With harmonic transition-state theory on rev-vdW-DF2, we obtain for the reaction Ta(N(CH3)2)5* + H* → Ta(N(CH3)2)4* + HN(CH3)2* on Al-terminated Al3Ta(110) (remark: this method missed its lab check on barriers; the saddle is only one stage's, and another may be higher; DFT didn't follow the whole path) a lg(k_rev/s⁻¹) at 300 °C, site-normalised, unit coverages of -6.2.
Calculations on ZrO2:Sr,W (3.12 and 3.12 cat%, respectively) in the monoclinic P21/c phase (cell and ions relaxed to zero stress, single Zr30SrWO64 SQS cell) with r²SCAN (remark: not checked against measurements) yield a mean high-frequency relative permittivity of 4.89.
With PBE0-D3(BJ)/SMD//B3LYP-D4, we obtain for the aqueous cleavage of the Si-O bond of Si(OH)2-O in the ring Si(OH)2O(SiH2O)4 (a cluster model of SiO2) by acid hydrolysis with H3O⁺ (associative attack at 1 molar etchant, with 3 more water molecules included explicitly) (remark: this method missed its lab check; probably too high, as the hydronium must stay beside the bond) a Gibbs free energy barrier at 25 °C (largest rise from the reactants or any preceding minimum) of 86.3 kJ/mol and a log10 of the reaction rate per bond in 1/s from the Eyring equation at 25 °C with 1 M etchant of -2.3.
With r²SCAN ΔSCF on r²SCAN+rVV10 geometries, we obtain for a C atom (bonded to H, C and S, and to O of the surface) of intact adsorbed thiophene on Ru(0001) with one hcp-bound O atom per four top-layer Ru atoms (2×2 periodicity) (surface coverage 0.99 nm⁻²) (remark: not checked against measurements; partly dissociated, with a bond stretched by over 18%; a bond of the surface opens) a core-level C 1s binding-energy shift (relative to C bonded to H, C and S in gaseous thiophene, after adding the adsorbate-free surface's work function) of 0.19 eV, an initial-state part of the C 1s shift (relative to C bonded to H, C and S in gaseous thiophene, after adding the adsorbate-free surface's work function) of 2.76 eV and a final-state (screening) part of the C 1s shift (relative to C bonded to H, C and S in gaseous thiophene, after adding the adsorbate-free surface's work function) of -2.57 eV.
With ωB97M-V//ωB97X-D3(BJ), we obtain for the gas-phase dissociative electron attachment e⁻ + GaH(OtBu) → GaH⁻ + OtBu (remark: not checked against measurements) a 0 K thermochemical limit for the reaction of 2.28 eV.
Calculations on an O atom (in C2H4O2; bonded to C, and to Si of the surface) of reacted acetic acid (turned into C3H7O2 (with CH3 from the slab, on Si)) on amorphous SiO2 surface with Si-CH3 species at an areal density of 4.1 nm⁻² (surface coverage 0.69 nm⁻²) with PBEsol ΔSCF on r²SCAN+rVV10 geometries (remark: its lab check passed, but had no case like this; one small patch, and a learned potential made the glass; other products may be lower) yield a binding energy E_b of the oxygen 1s level with respect to the vacuum level of the surface without adsorbates (calibrated to one measured line) of 536.79 eV and an O 1s chemical shift referenced to the substrate's own O 1s line of -0.52 eV.
Calculations on vacancy-compensated Sc-doped Pca2₁ HfO2, Sc on 6.25% of cation sites and vacancies on 1.56% of O sites ((001) epitaxial film, biaxial strain of -3%, alloy modelled by one Hf30Sc2O63 SQS, spatially uniform switching where the spacer layers turn polar and the polar layers turn into spacers) with r²SCAN+rVV10 yield a volume per cation at the transition state of 31.72 Å3 and a calculated electronic band gap (at the transition state) of 4.46 eV.
With harmonic transition-state theory on optB88-vdW//rev-vdW-DF2, we obtain for splitting of HCOOH* into HCO* and OH* on the (110) face of molybdenum with preadsorbed oxygen at 10.7 × 10¹⁴ cm⁻² (periodic surface cell of 1.12 square nanometres) (remark: the same calculation in rev-vdW-DF2 missed its lab check on clean surfaces' barriers; the layer rearranges into a lower form than its reference; the layer has a lower arrangement that the search missed; the barrier may be far too high, as the path may not begin at the reactant's lowest pose; counts from the reactant's rearranged layer; the top may be too high, as its layer is in a higher form than the reactant's) a log₁₀ of the forward rate constant k_f (s⁻¹) at 200 °C of 3.7, a log₁₀ of the forward rate constant k_f (s⁻¹) at 300 °C of 5.2 and a log₁₀ of the forward rate constant k_f (s⁻¹) at 400 °C of 6.3.
With LAK on r²SCAN geometries, we obtain for an O atom (bonded to 2 In and 1 Zn; 3.81 Å from the defect) at an O vacancy holding two H (charge +2; as one H on metal and a hydroxyl; the missing O was bonded to 3 In and 1 Zn; nearest metals Zn at 1.8 Å, In at 2.1 Å, In at 2.4 Å, In at 2.4 Å and Ga at 3.8 Å) in amorphous InGaZnO_x (In/Ga/Zn molar ratio 2/1/1) (remark: such values missed their lab check; a learned potential made the glass) a ¹⁷O QCC (C_Q) of 3.90 MHz.
Calculations on Re grown pseudomorphically on the clean MgO(100) surface (overlayer coverage Θ = 1 monolayer) with r²SCAN+rVV10 yield a workfunction of 4.75 eV, a shortest interfacial bond length to substrate O of 2.10 Å, a net Bader charge per atom of the first layer of -0.16 e, an absolute Hirshfeld spin moment per atom of the top layer of 0.47 μ_B and an ε_d − E_F (top layer) of -0.77 eV.
With r²SCAN ΔSCF on r²SCAN+rVV10 geometries, we obtain for an N atom (in C9H17N2Zr; bonded to 2 C and Zr, and to Zr of the surface; one of 2 alike) of the adsorbed product of the step O-H* + ZrCp(NMe2)3 → O-Zr(C5H5)(NMe2)2* + HNMe2 on hydroxylated m-ZrO2(-111) at a bridging OH coverage of 4.5 nm⁻² (surface coverage 0.75 nm⁻²) (remark: its lab check passed, but had no case like this; the product may have lower forms) a binding energy E_b of the nitrogen 1s level with respect to the vacuum level of the surface without adsorbates (calibrated to one measured line) of 402.61 eV.
With RPBE, we obtain for the Σ29 (423)[11-2] symmetric tilt grain boundary in CsCl-type IrAl (remark: not checked against measurements) an E_GB of 1.314 J/m².
Calculations on a free-standing (100) film of 6 cation layers cut from cubic (fluorite, Fm-3m) CeO2 (with 1 NH3 taken up on each face per 29 Å² cell) with one-shot HSE06 on r²SCAN+rVV10 orbitals and geometries (remark: not checked against measurements; sensitive to the arrangement of H) yield an ionisation energy change ΔIE from the bare film (bulk band-edge reference, two-face average) of -1.19 eV.
Calculations on the gas-phase dissociative electron attachment e⁻ + AcOH → OAc⁻ + H (parent molecule: acetic acid) with B2GP-PLYP-D3(BJ)//ωB97X-D3(BJ) (remark: not checked against measurements) yield a 0 K thermochemical limit for the reaction of 1.36 eV.
Calculations on the gas-phase dissociative electron attachment e⁻ + SiMe2(vinyl) → SiMe(vinyl) + CH3⁻ with ωB97M-V//ωB97X-D3(BJ) (remark: not checked against measurements) yield a 0 K thermochemical limit for the reaction of 2.47 eV.
With binary-encounter-Bethe (BEB) theory on Hartree-Fock orbitals with an ωB97M-V threshold, we obtain for gaseous GeO (name: germanium monoxide) (remark: not checked against measurements) a peak position of the electron-impact ionization cross section of 74 eV.
Calculations on polar orthorhombic (Pca21) HfO2 ((001) film at -1% biaxial strain, single domain, axis 1 the long one and 3 along the polarization as counted from fluorite) with r²SCAN (remark: not checked against measurements) yield an elastic stiffness C11 of 438 GPa, an elastic stiffness C22 of 427 GPa, an elastic stiffness C33 of 428 GPa, an elastic stiffness C23 of 144 GPa, an elastic stiffness C13 of 129 GPa and an elastic stiffness C12 of 177 GPa.
Calculations on the Pt_{Si} defect in beta-silicon nitride (No. 176) (charge +1, spin 1/2, about Cs symmetry, nucleus: Si with 4 N at 1.72 to 1.75 Å, 2.98 Å from the atom with the most spin, mean of 2 alike) with DD-PBE0 on HSE06 geometries yield a net unpaired spin inside the atomic Voronoi polyhedron of 0.003 electrons.
Calculations on CH3 on N's site in free-standing monolayer h-BN with dielectric-dependent range-separated hybrid r²SCAN (remark: the same atoms are lower as another defect; one charge is never the lowest in HSE06 (negative U); the conduction band edge is a weakly bound state; such values missed their lab check) yield a (+1/0) CTL below the CBM of 7.43 eV and a (0/-1) CTL below the CBM of -0.01 eV.
Calculations on an In atom (bonded to 6 O at 2.06 to 2.28 Å) in amorphous InGaZnO_x (In/Ga/Zn molar ratio 3/1/1) (quenched structure 4, no defects) with r²SCAN with semicore states (remark: such values missed their lab check, which had only other elements; a learned potential made the glass) yield a quadrupole coupling constant C_Q of ¹¹⁵In of 242 MHz.
Calculations on the N_{i} defect in sapphire (alumina) (q = +1, S = 1, approximate C1 symmetry) with PBEsol on HSE06 geometries (remark: a lower, rearranged state exists; the ground state is unsure) yield a N↑ − N↓ summed over all Al atoms of 0.08 electrons, a N↑ − N↓ summed over all N atoms of 1.05 electrons and a N↑ − N↓ summed over all O atoms of 0.87 electrons.
With PBEsol on rescaled r²SCAN geometries, we obtain for B trapped at a vacancy in Pt (Fm-3m) (vacancies in equilibrium, under 1 bar each of B2H6 and H2, if no compound forms) (remark: not checked against measurements; run without spin, though r2SCAN would give the crystal moments; beyond the dilute limit, so only a formal value) a base-10 logarithm of the solid solubility of boron at 100 °C in atoms per matrix atom of 2.6, a base-10 logarithm of the solid solubility of boron at 400 °C in atoms per matrix atom of 4.1 and a base-10 logarithm of the solid solubility of boron at 800 °C in atoms per matrix atom of 4.9.
Calculations on gaseous W(CO)4(PF3)⁻ (doublet, anion of: tetracarbonyl(trifluorophosphine)tungsten) with ωB97X-D3(BJ) yield a ZPE of 1.158 eV.
With r²SCAN+rVV10//rev-vdW-DF2, we obtain for the surface reaction CH3NC(CH3)NCH2_ads → CH3NC(CH3)NCH_ads + H_ads on single-crystal Rh(111) (remark: not checked against measurements; the slab's lower magnetic state isn't used) a reaction energy at infinite separation of the adsorbed species of -0.11 eV.
With LAK on r²SCAN geometries, we obtain for an O atom (bonded to 2 Ga and 1 Zn at 1.85 to 2.06 Å) in amorphous InGaZnO_x (In/Ga/Zn molar ratio 1/3/2) (quenched structure 4, no defects) (remark: such values missed their lab check; a learned potential made the glass) a ¹⁷O QCC (C_Q) of -4.20 MHz.
Calculations on the fcc Ir Σ9 (221)[1-10] symmetrical tilt grain boundary containing Al (substitutional at Ir site, 2.25 solute atoms/nm²) with LAK + Landauer transport (remark: the same calculation in r2SCAN missed its lab check on pure metals' clean boundaries; may not be converged) yield an excess specific resistance relative to the clean boundary of 0.195 fΩ m², a resistance–area product (RA) of 0.869 fΩ m², a ⟨R⟩, average electron reflection probability of 62.6 % and a ballistic Landauer conductance per unit area of 0.7203 ×10¹⁵ S/m².
With r²SCAN+rVV10, we obtain for a shorted thin-film capacitor of wurtzite-structured Al0.67Sc0.33N(0001) with Ti-terminated TiN(111) as top and bottom electrodes (8 cation planes thick, ordered alloy with zigzag chains of the rarer cation, at -1% biaxial strain, rock-salt TiN strained to fit the film, abrupt single-domain model) (remark: not checked against measurements; the electrode is strained by up to 6.5%) an out-of-plane electric field in the film (negative when opposite to the polarization) of 6.3 MV/cm.
Calculations on SiH4 adsorbed on fluorinated wurtzite ZnO(10-10), with 11.9 F per nm² (coverage 0.75 per nm², intact) with rev-vdW-DF2//r²SCAN+rVV10 (remark: not checked against measurements; the surface is metastable, as it has a lower form) yield an E_slab+ads − E_slab − E_ads,free of -0.24 eV.
With HSE06 on r²SCAN geometries, we obtain for an O atom (bonded to 4 In; 3.02 Å from the defect) at interstitial H (charge -1; as a hydroxyl; nearest metals In at 2.4 Å, In at 2.5 Å, In at 2.5 Å, In at 2.6 Å and In at 3.1 Å) in amorphous InGaZnO_x (In/Ga/Zn molar ratio 10/1/1) (remark: such values missed their lab check; a learned potential made the glass; it may ionize in a larger cell; metals trap two of the electrons, and in HSE06 such forms are almost never as stable as charge +1; includes a lasting rearrangement of the glass) a ¹⁷O QCC (C_Q) of -1.84 MHz.
With ωB97X-D3(BJ), we obtain for the product complex of the gas-phase ligand exchange Nb((CH3)3CN)(N(CH3)2)3 + AlCl3 → Nb((CH3)3CN)(N(CH3)2)2Cl + Al(N(CH3)2)Cl2 (multiplicity: singlet) a scissile Nb–N bond distance of 2.30 Å, a Mayer bond order of the reaction's scissile Nb–N bond of 0.45, a scissile Al–Cl bond distance of 4.77 Å, a Mayer bond order of the reaction's scissile Al–Cl bond of 0.00, a Nb–Cl distance (bond formed in the reaction) of 2.39 Å and a Mayer bond order for the niobium–chlorine bond established in the course of the reaction of 0.96.
Calculations on a suspended 0.62 nm diameter [110]-oriented nanowire of copper dialuminide (No. 140) (18-atom Al12Cu6 repeat unit) with r²SCAN (remark: not checked against measurements; magnetic here, unlike the bulk, perhaps spuriously) yield a per-atom excess energy E_exc vs. bulk (0 K) of 0.927 eV atom⁻¹ and an excess energy normalized by the nominal surface area at 0 K of 1.61 J/m².
With RPBE, we obtain for Ir-Si divacancy in IrSi (Pnma) (remark: the same calculation in r2SCAN missed its lab check on diffusion in compounds; the perfect crystal would probably distort at 0 K; a lower path may exist; the crystal distorts easily, so it may depend on the cell; may not be converged with the cell's size) an activation energy for diffusion along a (formation + migration), stoichiometric crystal at 300 °C of 4.65 eV, a total diffusion barrier along the b axis including defect formation, at stoichiometry and 300 °C of 4.24 eV and a defect formation energy plus migration barrier along the c axis, stoichiometric crystal at 300 °C of 4.65 eV.